Simulation summary

Sn2RhSc6 in P-62m was studied in r2SCAN, where its mean-field estimate of the ordering temperature equals 311 K, its Curie–Weiss temperature equals 311 K and its energy width of the spin-wave spectrum equals 242 meV.